formula, system, method, remark, result
atomic N adsorbed on α-cristobalite SiO2(101) with 2.4 OSiMe3 and 2.4 OH per nm², surface concentration 0.61E14 cm-2, r2SCAN+rVV10, "not checked against measurements; one of several forms of this termination; at best metastable, as a reacted form is lower in r2SCAN+rVV10", adsorption energy (negative if bound) -0.15 eV; ΔE_ads relative to ½ N2(g) 4.65 eV
"Zr(NMe2)4 adsorbed on Si(100)-(2×1), with one Cl on each dimer atom", "coverage 0.85 per nm², intact", HSE06-D3//r2SCAN+rVV10, "not checked against measurements; the gap nearly closes, so it's sensitive to the cell and method; at best metastable, as a reacted form is lower in r2SCAN+rVV10", adsorption energy (negative if bound) -0.67 eV
BCl3 adsorbed at the a-Al2O3 surface with an F density of 7.2 per nm², "non-dissociative adsorption, θ = 0.90 nm⁻²", RPBE-D3//r2SCAN+rVV10, "not checked against measurements; partly dissociated, with a bond stretched by over 18%; one small patch, and a learned potential made the glass; the surface is metastable, as it has a lower form; at best metastable, as a reacted form is lower in r2SCAN+rVV10; a bond of the surface opens", adsorption energy (negative if bound) -1.22 eV
adsorbed CH3C(CH3)NH on Mo(110), -, RPBE//rev-vdW-DF2, the same calculation in rev-vdW-DF2 missed its lab check, "adsorption energy E_ads (negative = bound) -0.82 eV; formation energy referenced to gas-phase CH4, NH3 and H2 2.66 eV"
GaEt3 adsorbed on β-Si3N4(0001) with 6.0 F and 6.0 NH per nm², "non-dissociative adsorption, θ = 0.67 nm⁻²", rev-vdW-DF2//r2SCAN+rVV10, not checked against measurements, adsorption energy (negative if bound) -0.60 eV
Al(C2H5)F2 adsorbed on the Al/Ni-terminated NiAl(110) surface, -, optB88-vdW//rev-vdW-DF2, the same calculation in rev-vdW-DF2 missed its lab check, "adsorption energy E_ads (negative = bound) -1.90 eV; formation energy taking Al(s), CH4(g), HF(g) and H2(g) as the reference states -3.45 eV"
AsH3 adsorbed on the Ir(111)(2×2)-O surface with O in fcc hollows at 1/4 ML, "non-dissociative adsorption, θ = 0.98 nm⁻²", r2SCAN+rVV10, not checked against measurements, adsorption energy (negative if bound) -1.83 eV
ScCl3 adsorbed on Al/Sc-terminated Al3Sc(111), -, rev-vdW-DF2, this method missed its lab check, "adsorption energy E_ads (negative = bound) -2.97 eV; E_f [reference phases: Sc(s), HCl(g), H2(g)] -7.29 eV"
"EtSH adsorbed on hydroxylated monoclinic HfO2(001), with 7.6 bridging OH per nm²", "non-dissociative adsorption, θ = 0.95 nm⁻²", rev-vdW-DF2//r2SCAN+rVV10, not checked against measurements, adsorption energy (negative if bound) -0.78 eV
Ru(CH2CHCHCH2)(PhEt) adsorbed on Ru(10-11), PhEt: ethylbenzene, RPBE//rev-vdW-DF2, the same calculation in rev-vdW-DF2 missed its lab check, "adsorption energy E_ads (negative = bound) -1.96 eV; E_f [reference phases: Ru(s), CH4(g), H2(g)] 12.66 eV"